Simulation summary

Calculations on the gas-phase dissociative ionization e⁻ + GeEtCl2 → GeCl2 + C2H5⁺ + 2 e⁻ with ωB97M-V//ωB97X-D3(BJ) (remark: not checked against measurements) yield a thermochemical threshold at 0 K of 9.11 eV.

With r2SCAN+rVV10, we obtain for Rh_5 on single-layer WS<sub>2</sub> (non-reacted adsorption configuration) (remark: this method missed its lab check; the flat form isn't level) an energy of the heaped or upright form less the flat-lying form of -0.51 eV.

With r2SCAN+rVV10, we obtain for the band of the C-H stretch of CH bonded to two C and Ru (5 modes per cell) at the reacting site after the step O-H* + RuCp2 → O-Ru(C5H5)* + CpH on (101) surface of α-cristobalite SiO<sub>2</sub> with 4.9 Q³ silanols/nm² (in-plane cell area of 1.6 nm²) (remark: the product may have lower forms) an average length of the stretching bonds of 1.081 Å and a Cartesian force constant of the bonded pair projected onto the bond axis of 33.7 eV/Å².

With transition-state theory on RPBE//r2SCAN+rVV10, we obtain for the reaction PH2* + H* → PH* + H2(g) (elimination from an adsorbed fragment; the group's H leaves with the other site's H) at the two atoms of one dimer (Ge-PH2 and Ge-H) on otherwise H-covered Si(001) with a (2×1) reconstruction (A = 2.36 nm² per surface cell) (remark: not checked against measurements; a spin crossing wasn't calculated) a base-10 logarithm of the barrier-crossing rate constant in s⁻¹ at 400 °C of 0.1, a base-10 logarithm of the barrier-crossing rate constant in s⁻¹ at 600 °C of 3.4, a base-10 logarithm of the barrier-crossing rate constant in s⁻¹ at 800 °C of 5.4 and a base-10 logarithm of the barrier-crossing rate constant in s⁻¹ at 1000 °C of 6.8.

With harmonic transition-state theory on rev-vdW-DF2, we obtain for the reaction CH2CO* → CH2C* + O* on Ru(0001) (remark: this method missed its lab check on barriers) a log10 of the forward rate constant in s⁻¹ at 200 °C of 2.7, a log10 of the forward rate constant in s⁻¹ at 300 °C of 4.5, a log10 of the forward rate constant in s⁻¹ at 400 °C of 5.8, a log10 of the reverse rate constant in s⁻¹ at 300 °C, per site at unit coverages of -5.0 and a log10 of the reactive sticking coefficient at 300 °C of 0.0.

With LAK on r2SCAN geometries, we obtain for an O atom (neighbours Ga at 1.86 Å (which has 4 O), Zn at 1.94 Å (4 O), Zn at 1.94 Å (4 O), In at 2.40 Å (4 O); 3.03 Å from the defect) at an O vacancy (charge +1; the missing O was bonded to 2 In and 1 Ga; nearest metals In at 1.6 Å, In at 2.3 Å, Ga at 2.8 Å, Zn at 3.3 Å and Ga at 3.4 Å) in amorphous In-Ga-Zn oxide (In:Ga:Zn = 1:3:2) (remark: a learned potential made the glass; this form is never the stable one in HSE06) a s-orbital spin population in the atom's PAW sphere of 0.005 electrons and a p component of the local spin magnetization in the PAW sphere of 0.051 electrons.

Calculations on the (O<sub>N</sub> + Va<sub>Si</sub>) complex in Si<sub>2</sub>N<sub>2</sub>O (space group Cmc2<sub>1</sub>) (charge 0, spin 1/2, about C1 symmetry, nucleus: Si with 2 O at 1.66 to 1.78 Å and 3 N at 1.81 to 1.94 Å, part of the defect, 1.93 Å from the atom with the most spin) with hybrid DFT (HSE06) (remark: the isotropic part lacks core polarization) yield a ²⁹Si Fermi contact term of 11.0 MHz and an axial spin-dipolar term b of the ²⁹Si A-tensor (A∥ = a<sub>iso</sub> + 2b) of -1.01 MHz.

Calculations on Ir_Sc in Al<sub>3</sub>Sc(111) (Al/Sc-terminated, site depth 2.6 Å) with rev-vdW-DF2 yield a z(Ir) − z(top atoms of clean surface) of -2.97 Å, an Ir off-centering distance of 0.49 Å, a shortest Ir–Al distance of 2.49 Å, an Ir Bader charge of -3.07 e and a maximum host-atom displacement of 0.22 Å.

With PBEsol + Boltzmann transport, we obtain for Si-terminated C11b MoSi2(101) with a flat, clean surface (cut with its top layer 0.98 Å above the next (Si) layer, primitive surface cell) (remark: the same calculation in r2SCAN missed its lab check on pure metals) a diffuse scattering fraction 1 - p (0 for specular scattering) of 0.534, a (ρ<sub>film</sub> − ρ<sub>0</sub>)·t/2 for a thick film with two identical surfaces, averaged over current directions of 55.65 μΩ cm nm, a (ρ − ρ<sub>bulk</sub>)·d per surface of a thick film, current parallel to [010] of 3.60 μΩ cm nm, a (ρ − ρ<sub>bulk</sub>)·d per surface of a thick film, current parallel to [10-1] of 108.42 μΩ cm nm, a diffuse scattering fraction 1 - p before relaxation (0 for specular scattering) of 0.533 and a Δρ·d per surface, thick-film limit, p = 0 of 104.26 μΩ cm nm.

With optB88-vdW//rev-vdW-DF2, we obtain for CH<sub>2</sub>NH* → CH<sub>2</sub>N* + H* on Si-terminated TiSi(210) (b < c < a) (remark: the same calculation in rev-vdW-DF2 missed its lab check) an energy barrier for the surface reaction from the adsorbed initial state of 0.79 eV and a transition-state level on the energy profile, with the gas-phase reactant as zero of -0.81 eV.

Calculations on aqueous-phase B–O bond scission by HF<sub>2</sub>⁻ in the borosilicate glass model cluster [B(OH)F<sub>2</sub>-OSiH<sub>3</sub>]⁻ (3 further explicit waters, etchant at 1 mol/L, an alternative to the lowest path found, dissociative path) with DLPNO-CCSD(T)/CBS//B3LYP-D4 plus ωB97M-V/SMD solvation (remark: this method missed its lab check; continuum solvation is poor at so high a charge) yield an activation free energy at 25 °C (largest rise from the reactants or any earlier minimum) of 106.9 kJ/mol.

Calculations on the gas-phase dissociative electron attachment e⁻ + SiEtCl → SiEt + Cl⁻ with ωB97M-V//ωB97X-D3(BJ) (remark: not checked against measurements) yield a thermochemical threshold at 0 K of 1.06 eV.

Calculations on gold adatom on free-standing single-layer 1T-PtSe<sub>2</sub> with hybrid DFT (HSE06) (remark: such sites, shapes and spins missed their lab check) yield a total magnetic moment (spin only) in charge state +1 of 0.0 Bohr magnetons, a nearest-neighbor Au–Se distance in charge state +1 of 2.70 Å, a h_Au above the outer atomic plane (q = +1) of 1.75 Å, a Bader (QTAIM) charge of the Au atom, q = +1 of 0.22 e, a total magnetic moment (spin only) in charge state 0 of 1 Bohr magnetons and a nearest-neighbor Au–Se distance in charge state 0 of 2.74 Å.

With DFT-PBEsol, we obtain for a supported Mn_6 cluster on bare c-TaN(100) with a distorted substrate (lowest-energy structure lying parallel to the surface) (remark: a soft, vacancy-free slab, unlike the real crystal) a shortest Mn-Mn bond length in the cluster of 2.63 Å, a shortest adsorbate–N(surface) distance of 1.90 Å, a cluster net charge from Bader analysis of 1.13 e, a Σm_Hirshfeld over the cluster atoms (spin only) of 21.6 Bohr magnetons and a binding energy of the cluster to the surface, relative to the free cluster in the same frozen geometry (positive if bound) of 13.20 eV.

With ωB97M-V//r2SCAN+rVV10, we obtain for the reaction Zr* + F* + SiI4(g) → ZrI* + SiFI3(g) at a top Zr atom (originally bonded to 6 F) on ZrF<sub>4</sub>(100) in the β phase (surface area of 1.54 nm² per cell) (remark: not checked against measurements) a reaction energy of the ligand's uptake of -0.15 eV.

Calculations on the formation of Ni(TMEDA)Cl* and AlClI<sub>3</sub>* from Ni(TMEDA)Cl<sub>2</sub>* and AlI<sub>3</sub>* over Al/Ni-terminated NiAl(110) (tmeda: tetramethylethylenediamine) with harmonic transition-state theory on rev-vdW-DF2 (remark: this method missed its lab check on barriers; an adsorbate has partly split; the saddle is mainly another motion than the bond's breaking; further bonds break past the saddle) yield a log10 of the reverse rate constant in s⁻¹ at 300 °C, per site at unit coverages of 0.9.

With r2SCAN+rVV10 with HSE06 band edges, we obtain for interstitial Zn in 2H-MoSe2 (space group P63/mmc) (with the pure elements as reservoirs) (remark: a lower state may be missing; not checked against measurements) a formation energy with the Fermi level at midgap of 1.55 eV and an energetically most favorable charge state, Fermi level halfway between VBM and CBM of 1 e.

Calculations on the etch step *IrF3 + *F → IrF4(g) (the Ir is an adatom, and takes F from the terrace) on Ir(111) with 3.9 F/nm² on the terrace (surface area of 1.02 nm² per cell) with r2SCAN+rVV10 (remark: not checked against measurements) yield a reaction energy with the products still adsorbed of 0.50 eV and a reaction energy to the adsorbed product in its lowest form found of 0.41 eV.

Calculations on the removal of one surface atom as GeI2(g) on Ge(111), H-capped at every top Ge atom, with I in place of 4.8 H per nm² (surface area of 1.25 nm² per cell) with RPBE//r2SCAN+rVV10 (remark: not checked against measurements; an upper bound) yield a lowest removal energy found among the sites, with any ligands supplied by the surface of 1.75 eV.

Calculations on the gas-phase reaction Sn(tBu)(NMe2)3 → SnH(tBu)(NMe2)2 + MeN=CH2 with r2SCAN-D4//PBE0-D3(BJ) (remark: not checked against measurements) yield a ΔH‡_298K for a single step of 203.9 kJ/mol.

Calculations on the gas-phase reaction La(triaz)3 → La(triaz)2 + triaz (triaz: 1,3-diisopropyltriazenido) with ωB97M(2)//PBE0-D3(BJ) (remark: not checked against measurements; the functionals disagree widely) yield an enthalpy of bond dissociation at 298 K of 455.9 kJ/mol.

With optB88-vdW//rev-vdW-DF2, we obtain for MeCp-covered Rh(211) (in-plane cell area 1.78 nm²) (remark: not checked against measurements; a forced packing, past saturation) an E<sub>f</sub> per adsorbate at 3.9 nm⁻² (average, referenced to CH<sub>4</sub>(g) and H<sub>2</sub>(g)) of 5.21 eV and an E<sub>f</sub> per adsorbate at 4.5 nm⁻² (average, referenced to CH<sub>4</sub>(g) and H<sub>2</sub>(g)) of 5.46 eV.

Calculations on a Ga atom (with a share of the trapped electrons; neighbours O at 1.85, 1.88 and 1.91 Å; nearest metal Zn at 2.72 Å; 1.71 Å from the defect) at an O vacancy (charge 0; the missing O was bonded to 1 In, 1 Ga and 2 Zn; nearest metals Ga at 1.7 Å, Zn at 1.8 Å, Zn at 1.9 Å, In at 2.6 Å and Ga at 3.3 Å) in amorphous In-Ga-Zn-O (In:Ga:Zn = 3:1:2) with DFT (r2SCAN) (remark: not checked against measurements; a learned potential made the glass; with the core hole its sign may differ) yield an initial-state Ga 1s core-level shift (CLS) from the mean Ga binding energy in the defect-free film of 0.40 eV and a Ga 1s binding energy shift in the initial-state approximation, relative to the same atom without the defect of 0.19 eV.

Calculations on an O vacancy holding one H in amorphous Ga-Zn oxide (Ga:Zn = 1:1) (charge +1, with H bonded to Ga at 1.63 Å, Zn at 1.90 Å, and 2.84 Å from the nearest O) with DFT (r2SCAN) (remark: a learned potential made the glass; this method's wavenumbers just missed their lab check) yield a frequency of the highest harmonic H mode of 1607 cm-1 and a Bader charge on H of -0.44 e.

With DFT (r2SCAN), we obtain for the point defect Pt<sub>i</sub> in β-Si<sub>3</sub>N<sub>4</sub> (space group P6<sub>3</sub>/m) (most stable configuration of each charge state) (remark: the supercell may bias an open shell's anisotropy; not checked against measurements) a minimum eigenvalue of the elastic dipole tensor P(q = +1), electron chemical potential at the VBM (positive for a defect that expands the host) of 0.3 eV, a median eigenvalue of P<sub>ij</sub> for q = +1 and E<sub>F</sub> = E<sub>v</sub> (positive = lattice expansion) of 4.3 eV and an elastic dipole tensor, max. principal value (q = +1, E<sub>F</sub> at VBM, > 0 for expansion) of 13.2 eV.

With ωB97M-V/SMD//B3LYP-D4, we obtain for the aqueous cleavage of the Si-H bond of Si(OSiH3)(SiH3)2-H (a cluster model of silicon's native oxide) by water (3 further explicit waters, in pure water, associative path) (remark: this method missed its lab check) a ΔE<sub>elec</sub> of the reactant complex vs. separated reactants of -21.5 kJ/mol, a ΔE<sub>el</sub>(separated reactants → TS1, Si–O formation + 2 H transfers) of 39.9 kJ/mol, an electronic energy of the intermediate (IM, adduct) relative to the separated-reactant asymptote of 38.2 kJ/mol, an electronic energy of TS2 (Si–H bond cleavage and H transfer) relative to separated reactants of 54.4 kJ/mol and an electronic energy of the exit-channel complex relative to the separated-reactant asymptote of -82.0 kJ/mol.

Calculations on Pt<sub>3</sub>O<sub>4</sub> (space group Pm-3n) (structure optimized with r2SCAN) with r2SCAN + spin-orbit coupling + Boltzmann transport with a constant relaxation time (remark: the same calculation in r2SCAN missed its lab check on Hall coefficients for a constant mean free path) yield an ordinary Hall coefficient R<sub>0</sub> in the weak-field limit at 295 K (negative for electron-like carriers) of 3.75 ×10⁻¹⁰ m³/C.

With DFT (r2SCAN), we obtain for Si<sub>3</sub>Ge:B (P-4m2, [B] = 3.8×10²⁰ cm⁻³, 3.12% of Ge sites) (long-range-ordered alloy, regularly spaced neutral dopants, constrained to the pristine r2SCAN cell, no SO coupling) (remark: not checked against measurements) a valence band maximum relative to the Fermi level in the undoped crystal with the same hole density and a uniform neutralising background of 0.187 eV.

With HSE06 on r2SCAN+rVV10 geometries, we obtain for Ba-doped antipolar orthorhombic Pbca ZrO<sub>2</sub> with 6.25% Ba on the cation sites and 3.12% charge-compensating O vacancies on the O sites (stress-free, Zr<sub>30</sub>Ba<sub>2</sub>O<sub>62</sub> SQS supercell, one configuration) (remark: not checked against measurements) a highest occupied level relative to that of the polar Pca2_1 phase, aligned at the anions of -0.10 eV and a ΔE<sub>CBM</sub> vs polar Pca21 phase (anion alignment) of 0.00 eV.

With transition-state theory on ωB97M(2)//PBE0-D3(BJ), we obtain for the gas-phase reaction SnH3(OEt) → SnH4 + MeCHO (remark: not checked against measurements) a log10 k∞ (s⁻¹) at 200 °C of -11.3, a log10 k∞ (s⁻¹) at 300 °C of -6.9 and a log10 k∞ (s⁻¹) at 400 °C of -3.9.

Calculations on S substituting for Si at the coincidence interface of tetragonal MoSi2(110) with two sheets of graphene (one solute atom per 0.71 nm², matched at 4:13 surface cells, rotated by 13.9°, graphene strained by 2.1% and 1.8%) with r2SCAN+rVV10 (remark: not checked against measurements; an idealized interface, with no sites tried inside the graphene) yield a fracture-surface segregation energy of a substitutional solute relative to bulk MoSi<sub>2</sub>, solute on the MoSi<sub>2</sub> side (negative if bound) of -2.71 eV.

With hybrid DFT (HSE06), we obtain for Sb substituting for Ga in free-standing monolayer GaSe (remark: a lower bound, as the guest's own compounds aren't counted; not checked against measurements) a neutral defect formation energy under Ga-rich conditions, with μ_Sb referenced to solid Sb of 2.54 eV and a neutral defect formation energy under Se-rich conditions, with μ_Sb referenced to solid Sb of 1.12 eV.